Sc<sub>2</sub>Te in I4/mmm by hybrid DFT (HSE06) -> mean density of states in a window of roughly ±0.4 eV centred on E<sub>F</sub> 0.706 states/eV per atom